First-principles data

In the lab, PbO (α, P4/nmm) shows a band gap of 1.96 eV (direct). At the evGW@r2SCAN level, lead(II) oxide (space group Pmn2₁, no. 31) shows a calculated Eg of 2.30 eV.